vanadium aluminum carbide (space group P6_3/mmc, No. 194), B at a vacancy trap on the V sublattice, B next to 3 C by PBEsol on rescaled r2SCAN geometries (remark: not checked against measurements) => ZPE-uncorrected E_bind(B_i–vacancy) with attraction taken as positive 2.19 eV, vacancy trap binding energy for the boron interstitial (attraction positive, r2SCAN ZPVE included) 2.17 eV